According to PET-MAD-S 1.6 (machine-learned potential), Ag(001) (10.1 Å film) has a surface energy σ of 1.04 J/m^2. In the lab, Ag (Fm-3m) shows a mean surface energy of 1.12 J/m² (solid at melting point).
According to GGA-PBE, the (010) surface of Pb2SSe (C2/m) (10.5 Å film) (remark: doubtful: it includes the strain energy of another functional's geometry) has a surface energy σ of 0.40 J/m^2.
At the GGA-PBEsol level, orthorhombic TiNiSi(100) (Pnma, No. 62) (9.1 Å film) shows a surface energy σ of 2.95 J/m^2.
At the PBE+D3(BJ) level, ordered Ga0.5Al0.5N(100) (Pmn21, No. 31) (7.9 Å film) (remark: doubtful: it includes the strain energy of another functional's geometry) shows a surface energy σ of 2.39 J/m^2.
At the DFT-LDA level, a (001) slab of testibiopalladite (PdSbTe) (6.6 Å film) (remark: doubtful: it includes the strain energy of another functional's geometry) shows a surface energy σ of 0.75 J/m^2.
At the GGA-PBE level, Ta2CSe(11-20) (P-6m2, No. 187) (4.8 Å film) shows a surface energy σ of 1.68 J/m^2.
According to GGA-PBE, Si2CGe(11-20) (P3m1, No. 156) (3.5 Å film) has a surface energy σ of 0.31 J/m^2.
At the WC level, the (10-10) surface of HfZr2N3 (P-3m1) (11.2 Å film) (remark: doubtful: it includes the strain energy of another functional's geometry) shows a surface energy σ of 2.84 J/m^2.
According to PW91, Pd(001) (7.8 Å film) (remark: doubtful: it includes the strain energy of another functional's geometry) has a surface energy σ of 1.49 J/m^2. In experiments on Pd (fcc, Fm-3m), the mean surface energy is 2.1 J/m².
According to MS2, RuIrGaAl(110) (P4mm, No. 99) (8.5 Å film) (remark: doubtful: it includes the strain energy of another functional's geometry) has a surface energy σ of 2.33 J/m^2.
At the MACE-MPA-0 (machine-learned potential) level, the (11-20) surface of LaLuO3 (P3m1) (5.6 Å film) shows a surface energy σ of 1.12 J/m^2.
According to GGA-PBE, L12 Pt3Zn(111) (11.2 Å film) (remark: doubtful: it includes the strain energy of another functional's geometry) has a surface energy σ of 1.30 J/m^2.